{"compound": "In6Co4Ca", "space_group": "No. 121", "method": "DFT-PBEsol", "elastic stiffness coefficient c13 [GPa]": 72.44, "elastic stiffness coefficient c33 [GPa]": 140.8, "elastic stiffness coefficient c44 [GPa]": 44.28, "max. atomic spin moment ms [μB]": 0.804, "Poisson's ratio (Voigt–Reuss–Hill average)": 0.316, "longitudinal sound speed in the polycrystalline material [km s⁻¹]": 4.259}
{"compound": "MgGeN2", "space_group": "No. 122", "method": "revTPSS", "remark": "doubtful: it includes the strain energy of another functional's geometry", "ΔEf [eV atom⁻¹]": -0.63}
{"compound": "TiRh4Al5", "space_group": "P4/mmm", "method": "HISS", "N(E) within ~0.2 eV of EF [states/eV per atom]": 0.225}
{"compound": "chalcopyrite CuGaTe2", "space_group": "I-42d", "method": "DFT-PBEsol", "a-axis length [Å]": 5.988, "c [Å]": 11.96, "theoretical density [g/cm³]": 6.017, "average nearest-neighbour interatomic distance [Å]": 2.567, "shortest interatomic distance d_min [Å]": 2.542, "expt.": "a = 6.013, c = 11.92 Å (chalcopyrite), density = 5.99 g/cm³ (chalcopyrite)"}
{"compound": "MgBaAsH", "space_group": "No. 156", "method": "hybrid DFT (HSE06)", "calculated Eg^dir [eV]": 2.930}
{"compound": "AuCs2H5", "space_group": "No. 107", "method": "DFT-PBEsol", "direction-averaged hole mass mh (harmonic mean) [m_0]": 1.257, "G_VRH [GPa]": 5.06, "isotropic Young's modulus in the Voigt–Reuss–Hill (VRH) scheme [GPa]": 13.28, "elastic stiffness coefficient c11 [GPa]": 17.86, "elastic stiffness coefficient c12 [GPa]": 7.83}
{"compound": "CrMn4O8", "space_group": "No. 12", "system": "Ni(Mn) (site 2 of 3), 1 in 8", "method": "DFT-PBEsol", "remark": "not the ground state", "substitution energy [eV]": 1.84}
{"compound": "IrNbRu3Cu3", "space_group": "No. 156", "method": "DFT (r2SCAN)", "ΔEf [eV atom⁻¹]": 0.01}
{"compound": "Nb8Sn", "space_group": "I4/mmm", "method": "DFT (r2SCAN)", "a-axis length [Å]": 9.893, "c [Å]": 3.388, "theoretical density [g/cm³]": 8.633, "average nearest-neighbour interatomic distance [Å]": 2.841, "mean separation ⟨d⟩ between niobium and its 14 closest neighbors [Å]": 3.070}
{"compound": "W3P", "space_group": "C2", "system": "As substituting for P, 1 in 8", "method": "SOGGA", "N(E) within ~0.4 eV of EF [states/eV per atom]": 0.593}
{"compound": "PdV5", "space_group": "No. 65", "method": "hybrid DFT (HSE06)", "calculated energy band gap [eV]": 0.00}
{"compound": "Y8Ge3TeSe4", "space_group": "No. 166", "system": "Y(i) (q = 0), 32-atom cell", "method": "DFT (r2SCAN)", "N(E) within ~0.4 eV of EF [states/eV per atom]": 0.309}
{"compound": "NiZr2P2", "space_group": "No. 194", "system": "(10-10) surface, 9.7 Å film", "method": "DFT (LDA)", "work function Φ [eV]": 3.62}
{"compound": "VPt3S2Se6", "space_group": "Pm", "system": "sheet, 2 layers", "method": "rVV10", "N(E) within ~0.2 eV of EF [states/eV per atom]": 0.265, "spin polarization around the Fermi energy [%]": 63.66, "max. atomic spin moment ms [μB]": 1.099}
{"compound": "AlCa2O4", "space_group": "No. 139", "system": "Ca(i) (q = 0), 35-atom cell, from the pure elements", "method": "DFT-PBEsol", "formation enthalpy [eV]": -4.10}
{"compound": "Cr3Cu2SbSe8", "space_group": "No. 166", "system": "V(Se) (q = 0) (next to 3 Cr and 1 Cu), 28-atom cell", "method": "DFT (r2SCAN)", "N(E) within ~0.4 eV of EF [states/eV per atom]": 0.210, "spin polarization around the Fermi energy [%]": 21.47, "cell spin magnetic moment [μB]": 17.7, "max. atomic spin moment ms [μB]": 3.215}